| Formula | Case | Theory | Remark | Core-level As 3d5/2 binding-energy shift (relative to the substrate's own line) [eV] | Initial-state part of the As 3d5/2 shift (relative to the substrate's own line) [eV] | Final-state (screening) part of the As 3d5/2 shift (relative to the substrate's own line) [eV] |
|---|---|---|---|---|---|---|
| bare GaAs(110) surface | surface As atom (bonded to 3 Ga, and to Si of the adsorbate; 0.2 Å below the adsorbate-free surface's top heavy atom) beside the adsorbed product of the step SiMe3(NMe2) → SiMe3* + NMe2*, coverage 0.74 per nm² | r²SCAN ΔSCF on r²SCAN+rVV10 geometries | its lab check passed, but had no case like this; the product may have lower forms | 0.20 | -0.01 | 0.21 |